First-principles data

* Sc2(SeO3)3 (scandium(III) selenite) (P6_3/m, #176), O-site S (S_O), 12i position, fractional coordinates 0.17, 0.75, 0.58: r²SCAN with HSE06 band edges (remark: further charges may be stable) unpaired-spin count for q = +4 0.00, unpaired-spin count for q = +3 1, unpaired-spin count for q = +2 0.00, unpaired-spin count for q = 0 0.00, unpaired-spin count for q = -2 0.00
* BaCa2Te3 (P-3m1), (10-12) surface, ending in Te over BaCa2Te: r²SCAN+rVV10 surface formation energy 0.4 J m-2
* InGaZnO4 (indium gallium zinc oxide) (P2/m, #10), Hf–F defect pair (Hf_In–F_O), alloy with ordered site occupancy: HSE association energy (Fermi energy at the valence band edge, isolated defects minus complex) -0.13 eV, association energy (Fermi energy at mid-gap, isolated defects minus complex) -0.13 eV, association energy (Fermi energy at the conduction band edge, isolated defects minus complex) -0.13 eV, association energy (neutral defects, isolated defects minus complex) -0.13 eV
* Mo2C (molybdenum hemicarbide) (Pbcn, #60), (010) surface plane, outermost layer Mo2C, subsurface Mo2C: r²SCAN half the trace of the surface stress tensor (tensile positive) 0.1 N/m
* Ca2MgWO6 (P21/c), (001) surface, ending in half a plane of Ca2O2 over 2 O, from the bulk band edges: HSE EA 0.8 eV
* Bi2Fe3.5Al0.5O9 (Pbam, #55), random solid solution: r²SCAN+U ΔH_f -1.7 eV atom⁻¹
* yttrium gold sulfide (YAuS2) (R-3m, #166), vacant Au site (Va_Au): r²SCAN+rVV10 with HSE06 band edges (0/-) charge transition level above the VBM 0.08 eV, (0/-) charge transition level below the CBM 2.67 eV
* AgIn3P2Te2(001) slab (P-4m2, #115), outermost layer a half-occupied layer of Ag, subsurface Te: r²SCAN+rVV10 computed surface band gap 0.33 eV